Computed values

We ran MS2 on GaAlAsSb (P3m1) and found that its me* is 0.17 mₑ.